Simulation summary

Crystal, Case, Theory, Remark, Result
interstitial Cl in amorphous In-Ga-Zn oxide (In:Ga:Zn = 2:2:1), "charge -1, as a chloride ion, with Cl bonded to Ga at 2.30 Å, In at 2.64 Å, In at 2.80 Å", r²SCAN, a learned potential made the glass, "highest harmonic wavenumber of the defect's atoms, with the host held 309 cm-1; Bader charge of that Cl -0.67 e"
"oxygen interstitial defect in a-In-Zn-O, In/Zn = 1/5", "charge -2, as an oxide ion, with O bonded to Zn at 1.96 Å, In at 2.07 Å, In at 2.19 Å, In at 2.35 Å", r²SCAN, a learned potential made the glass, "highest harmonic wavenumber of the defect's atoms, with the host held 573 cm-1; Bader charge of that O -1.28 e"
Cl at an interstitial site in a-InGaZnO₄, "charge -1, as a chloride ion, with Cl bonded to Ga at 2.59 Å, Zn at 2.60 Å, In at 2.65 Å, In at 2.86 Å", r²SCAN, a learned potential made the glass, "highest harmonic wavenumber of the defect's atoms, with the host held 252 cm-1; Bader charge of that Cl -0.69 e"
interstitial F in amorphous In-Ga-Zn oxide (In:Ga:Zn = 4:1:1), "charge -1, as a fluoride ion, with F bonded to Zn at 2.00 Å, Ga at 2.04 Å", r²SCAN, a learned potential made the glass, "highest harmonic wavenumber of the defect's atoms, with the host held 384 cm-1; Bader charge of that F -0.82 e"
one extra H2O molecule (intact or dissociated into two OH groups) in amorphous In-Ga-Zn-O (In:Ga:Zn = 5:1:3), "charge 0, as two hydroxyls, with O bonded to In at 2.15 Å, In at 2.31 Å, and O bonded to Zn at 2.25 Å, In at 2.35 Å, In at 2.42 Å", r²SCAN, a learned potential made the glass, "highest harmonic wavenumber of the defect's atoms, with the host held 3703 cm-1; mean Bader charge of that O -1.27 e"
fluorine incorporated in place of oxygen in an amorphous Ga-Zn-O network (Ga-to-Zn ratio of 1 to 2), "charge: +1, species: fluoride, F neighbors: Ga 1.92 Å, Zn 2.20 Å, Zn 2.21 Å", r²SCAN, a learned potential made the glass, "highest harmonic wavenumber of the defect's atoms, with the host held 422 cm-1; Bader charge of that F -0.79 e"
F on O's site in amorphous In-Ga-Zn oxide (In:Ga:Zn = 1:4:1), "charge -1, as a fluoride ion, with two electrons trapped near it, with F bonded to Ga at 2.05 Å, Ga at 2.09 Å, Ga at 2.16 Å", r²SCAN, a learned potential made the glass; in a larger cell the conduction band may take its electrons, "highest harmonic wavenumber of the defect's atoms, with the host held 323 cm-1; Bader charge of that F -0.81 e"
interstitial F in a non-crystalline In-Ga-Zn mixed oxide (In:Ga:Zn = 5:1:6 by moles of metal), "total charge -1, fluoride configuration, F forming a 1.99 Å bond to Zn and a 2.06 Å bond to In", r²SCAN, a learned potential made the glass, "highest harmonic wavenumber of the defect's atoms, with the host held 462 cm-1; Bader charge of that F -0.78 e"
"fluorine interstitial defect in a-In-Ga-O, In/Ga = 1/5", "-1 charge state, F as fluoride coordinated to two Ga atoms at 2.03 and 2.09 Å", r²SCAN, a learned potential made the glass, "highest harmonic wavenumber of the defect's atoms, with the host held 383 cm-1; Bader charge of that F -0.80 e"
F on O's site in amorphous In-Ga-Zn oxide (In:Ga:Zn = 1:3:6), "charge -1, as a fluoride ion, with two electrons trapped near it, with F bonded to Zn at 1.99 Å, Zn at 2.03 Å, Zn at 2.37 Å", r²SCAN, a learned potential made the glass; in a larger cell the conduction band may take its electrons, "highest harmonic wavenumber of the defect's atoms, with the host held 372 cm-1; Bader charge of that F -0.79 e"
chlorine incorporated in place of oxygen in an amorphous In-Ga-O network (In-to-Ga ratio of 3 to 1), "charge -1, as a chloride ion, with two electrons trapped near it, with Cl bonded to In at 2.51 Å, In at 2.53 Å, In at 2.53 Å, In at 2.60 Å", r²SCAN, a learned potential made the glass; in a larger cell the conduction band may take its electrons, "highest harmonic wavenumber of the defect's atoms, with the host held 319 cm-1; Bader charge of that Cl -0.64 e"
fluorine incorporated in place of oxygen in an amorphous In-Zn-O network (In-to-Zn ratio of 2 to 1), "charge state +1, F⁻ ion bound to In (2.21 Å), In (2.29 Å) and In (2.34 Å)", r²SCAN, a learned potential made the glass, "highest harmonic wavenumber of the defect's atoms, with the host held 352 cm-1; Bader charge of that F -0.81 e"
nitrogen incorporated in place of oxygen in an amorphous In-Zn-O network (In-to-Zn ratio of 1 to 2), "charge state -1, nitride ion, bond lengths N–Zn 1.93 Å and N–In 2.15, 2.18 and 2.21 Å", r²SCAN, a learned potential made the glass, "highest harmonic wavenumber of the defect's atoms, with the host held 628 cm-1; Bader charge of that N -1.55 e"
interstitial Cl in amorphous In-Ga-Zn oxide (In:Ga:Zn = 3:2:1), "charge -1, as a chloride ion, with Cl bonded to In at 2.59 Å, In at 2.86 Å", r²SCAN, a learned potential made the glass, "highest harmonic wavenumber of the defect's atoms, with the host held 246 cm-1; Bader charge of that Cl -0.68 e"
chlorine incorporated in place of oxygen in an amorphous Ga-Zn-O network (Ga-to-Zn ratio of 1 to 1), "charge -1, as a chloride ion, with two electrons trapped near it, with Cl bonded to Zn at 2.37 Å, Ga at 2.62 Å, Ga at 2.67 Å, Zn at 2.84 Å", r²SCAN, a learned potential made the glass, "highest harmonic wavenumber of the defect's atoms, with the host held 238 cm-1; Bader charge of that Cl -0.69 e"
single Cl-for-O substitution in an amorphous oxide with cation composition In:Ga:Zn = 1:1:4, "charge -1, as a chloride ion, with two electrons trapped near it, with Cl bonded to Zn at 2.26 Å, Zn at 2.43 Å, In at 2.80 Å", r²SCAN, a learned potential made the glass; in a larger cell the conduction band may take its electrons, "highest harmonic wavenumber of the defect's atoms, with the host held 248 cm-1; Bader charge of that Cl -0.65 e"
F_O in a-Ga₂O₃, "+1 charge state, F as fluoride coordinated to two Ga atoms at 1.92 and 1.95 Å", r²SCAN, a learned potential made the glass, "highest harmonic wavenumber of the defect's atoms, with the host held 461 cm-1; Bader charge of that F -0.79 e"
single N-for-O substitution in an amorphous oxide with cation composition In:Ga:Zn = 2:3:1, "charge -1, as a nitride ion, with N bonded to Ga at 1.93 Å, Ga at 1.96 Å, In at 2.18 Å, In at 2.24 Å", r²SCAN, a learned potential made the glass, "highest harmonic wavenumber of the defect's atoms, with the host held 635 cm-1; Bader charge of that N -1.58 e"
single F-for-O substitution in an amorphous oxide with cation composition In:Ga:Zn = 2:1:1, "charge -1, as a fluoride ion, with two electrons trapped near it, with F bonded to In at 2.30 Å, In at 2.39 Å, In at 2.54 Å", r²SCAN, "a learned potential made the glass; in a larger cell the conduction band may take its electrons; the ion has left its site, so it's more like an interstitial near a neutral vacancy", "highest harmonic wavenumber of the defect's atoms, with the host held 288 cm-1; Bader charge of that F -0.83 e"
"fluorine interstitial defect in a-In-Ga-O, In/Ga = 1/2", "-1 charge state, F as fluoride coordinated to two Ga atoms at 1.91 and 2.29 Å", r²SCAN, a learned potential made the glass, "highest harmonic wavenumber of the defect's atoms, with the host held 385 cm-1; Bader charge of that F -0.80 e"
nitrogen incorporated in place of oxygen in an amorphous In-Ga-O network (In-to-Ga ratio of 1 to 1), "charge -1, as a nitride ion, with N bonded to Ga at 1.94 Å, Ga at 1.95 Å, Ga at 2.09 Å, In at 2.21 Å", r²SCAN, a learned potential made the glass, "highest harmonic wavenumber of the defect's atoms, with the host held 635 cm-1; Bader charge of that N -1.57 e"
"amorphous In₂O₃ after uptake of one water molecule (molecular, or dissociative to give two OH)", "charge 0, as two hydroxyls, with O bonded to In at 2.14 Å, In at 2.20 Å, and O bonded to In at 2.15 Å, In at 2.22 Å, In at 2.23 Å", r²SCAN, a learned potential made the glass, "highest harmonic wavenumber of the defect's atoms, with the host held 3206 cm-1; mean Bader charge of that O -1.29 e"
interstitial O in a non-crystalline In-Ga-Zn mixed oxide (In:Ga:Zn = 3:1:1 by moles of metal), "charge -2, as an oxide ion, with O bonded to Ga at 1.83 Å, In at 2.11 Å, In at 2.22 Å, Zn at 2.41 Å", r²SCAN, a learned potential made the glass, "highest harmonic wavenumber of the defect's atoms, with the host held 696 cm-1; Bader charge of that O -1.30 e"
fluorine incorporated in place of oxygen in an amorphous Ga-Zn-O network (Ga-to-Zn ratio of 5 to 1), "charge state +1, F⁻ ion bound to Ga (1.94 Å), Ga (1.95 Å) and Ga (2.32 Å)", r²SCAN, a learned potential made the glass, "highest harmonic wavenumber of the defect's atoms, with the host held 407 cm-1; Bader charge of that F -0.78 e"
interstitial F in a non-crystalline In-Ga-Zn mixed oxide (In:Ga:Zn = 3:1:2 by moles of metal), "charge -1, as a fluoride ion, with F bonded to Zn at 2.02 Å, Zn at 2.07 Å, In at 2.31 Å", r²SCAN, a learned potential made the glass, "highest harmonic wavenumber of the defect's atoms, with the host held 384 cm-1; Bader charge of that F -0.81 e"
fluorine incorporated in place of oxygen in an amorphous In-Zn-O network (In-to-Zn ratio of 1 to 3), "charge +1, as a fluoride ion, with F bonded to Zn at 2.06 Å, In at 2.09 Å, Zn at 2.13 Å", r²SCAN, a learned potential made the glass, "highest harmonic wavenumber of the defect's atoms, with the host held 419 cm-1; Bader charge of that F -0.79 e"